Computed values

Compound	Symmetry	Method	Result
Sr2YPd4Ge3	P-4m2	r2SCAN meta-GGA	n(Y 4d) per atom summed over filled states 2.1; occupied Y 4d band center relative to the Fermi level -2.46 eV; n(Pd 4d) per atom summed over filled states 9.3; occupied Pd 4d band center relative to the Fermi level -3.45 eV; n(Ge 4s) per atom summed over filled states 1.5; occupied Ge 4s band center relative to the Fermi level -8.78 eV
WRu2Pt	P4/mmm	r2SCAN meta-GGA	n(W 5d) per atom summed over filled states 4.7; occupied W 5d band center relative to the Fermi level -3.69 eV; n(Ru 4d) per atom summed over filled states 7.2; occupied Ru 4d band center relative to the Fermi level -3.09 eV; n(Pt 5d) per atom summed over filled states 8.7; occupied Pt 5d band center relative to the Fermi level -4.70 eV
K3SrNp2O9	P3m1, trigonal	r2SCAN+U	n(K 3p) per atom summed over filled states 6.0; occupied K 3p band center relative to the valence band maximum -11.95 eV; n(Np 6d) per atom summed over filled states 1.7; occupied Np 6d band center relative to the valence band maximum -3.01 eV; n(Np 5f) per atom summed over filled states 3.5; occupied Np 5f band center relative to the valence band maximum -1.63 eV
C12H8Cl2O9Pb2S2	P-1, triclinic	r2SCAN+rVV10	n(C 2p) per atom summed over filled states 2.7; occupied C 2p band center relative to the valence band maximum -5.12 eV; n(O 2p) per atom summed over filled states 4.8; occupied O 2p band center relative to the valence band maximum -4.27 eV; n(S 3p) per atom summed over filled states 1.4; occupied S 3p band center relative to the valence band maximum -7.55 eV
C13H13Cl3N2OPt	P-1, triclinic	r2SCAN+rVV10	n(C 2p) per atom summed over filled states 2.7; occupied C 2p band center relative to the valence band maximum -4.98 eV; n(O 2p) per atom summed over filled states 4.6; occupied O 2p band center relative to the valence band maximum -3.06 eV; n(Cl 3p) per atom summed over filled states 5.4; occupied Cl 3p band center relative to the valence band maximum -1.85 eV
PbFeBr5	C2/c, monoclinic	r2SCAN+U+rVV10	n(Pb 6s) per atom summed over filled states 2.0; occupied Pb 6s band center relative to the valence band maximum -6.84 eV; n(Pb 6p) per atom summed over filled states 1.4; n(Fe 3d) per atom summed over filled states 5.9; occupied Fe 3d band center relative to the valence band maximum -6.35 eV; n(Br 4p) per atom summed over filled states 5.4
cubic rubidium telluride	-	r2SCAN+rVV10	n(Rb 4p) per atom summed over filled states 6.0; occupied Rb 4p band center relative to the valence band maximum -10.86 eV; n(Te 5s) per atom summed over filled states 1.8; occupied Te 5s band center relative to the valence band maximum -8.59 eV; n(Te 5p) per atom summed over filled states 5.4; occupied Te 5p band center relative to the valence band maximum -0.23 eV
BaTaO2N	P4/mmm	r2SCAN meta-GGA	n(Ba 5p) per atom summed over filled states 5.9; occupied Ba 5p band center relative to the valence band maximum -11.67 eV; n(Ta 5d) per atom summed over filled states 2.5; occupied Ta 5d band center relative to the valence band maximum -4.37 eV; n(O 2p) per atom summed over filled states 5.0; occupied O 2p band center relative to the valence band maximum -4.23 eV